Computed values

Crystal & Symmetry & Case & lab value & Method & Remark & Result \\
\hline
wilkmanite (trinickel tetraselenide) & C2/m, #12 & (001) slab & - & RPBE & - & adsorption energy of CO by RPBE -0.34 eV; adsorption energy of COOH by RPBE 0.34 eV; adsorption energy of CO less that of COOH by RPBE -0.69 eV \\
ScCoAsO & P4/nmm & - & - & r2SCAN & - & density 5.91 g/cm³; energy above competing phases 125 meV/atom; cohesive energy 5.43 eV/atom; states at Fermi level 0.30 per eV per atom \\
MoLa3O6 & R-3, #148 & - & - & r²SCAN+U & the magnetic order is undecided & magnetic moment 0.0 μB/atom \\
Mg4ZnO5 & C2/m & - & - & HSE06 & - & formation energy -2.5 eV/atom \\
PaLi3S4 & P2/c, #13 & Hf substituting for Pa (Hf_Pa) & - & the study of a defect (r²SCAN, against HSE06's band edges, with one trapped carrier's self-interaction removed) & - & defect's formation energy in mid-gap, under the growth that favours it 0.19 eV \\
Al3Ac & P6_3/mmc, #194 & - & - & r2SCAN & - & formation energy -0.4 eV/atom \\
rock-salt tin telluride & - & nonmagnetic calculation & SnTe (cubic, Fm-3m): formation enthalpy -61 kJ/mol & r²SCAN+rVV10 & - & formation energy -0.3 eV/atom \\
cubic quadruple perovskite Mn7PbO12 (110) & - & - & - & RPBE & - & adsorption energy of N by RPBE 2.17 eV \\
ScNiSr2PO3 & P4/nmm, #129 & - & - & PBEsol & - & density 4.90 g/cm³; energy above competing phases -4 meV/atom; states at Fermi level 0.19 per eV per atom \\
Cd24Hg7CuSe32 & P-43m, #215 & - & - & r²SCAN+rVV10 & - & formation energy -0.6 eV/atom \\
Fe2Sr3O5 & Immm, #71 & - & - & r²SCAN+rVV10 & - & shear modulus 63 GPa; Young's modulus 160 GPa \\
UIrGa5 & P4/mmm & - & - & PBEsol & - & bulk modulus 124 GPa \\
MnCeSr2O6 & P2_1/c, #14 & - & - & HSE06 & - & calculated least direct gap 3.85 eV \\
Sc2N & R-3m & - & - & r2SCAN & - & shear modulus 55 GPa; Young's modulus 142 GPa \\
BiIrSe & P213 & (211) surface & - & r2SCAN & may be polar & surface energy 1.2 J/m2 \\
Al2OsW2 & I4/mmm, #139 & - & - & r2SCAN & - & formation energy 0.0 eV/atom \\